First-principles data

DFT-r2SCAN gives the Ir_Cu + C_i defect complex in cubic copper (space group Fm-3m) (supercell of 108 sites, pair distance 1.89 Å, 4 shared host neighbours, C with 5 neighbouring Cu) (remark: not checked against measurements) an E_bind (> 0 attractive, < 0 repulsive) of 0.494 eV.
RPBE on rescaled r2SCAN geometries predicts that a pair of carbon and nitrogen interstitials in cubic molybdenum (space group Im-3m) (108-site supercell, pair separation 2.51 Å, 1 common host neighbor, C coordinated by 6 Mo and N by 4 Mo) (remark: not checked against measurements; the interaction reaches far, so further shells and periodic images may matter) has an E_bind (> 0 attractive, < 0 repulsive) of -0.591 eV.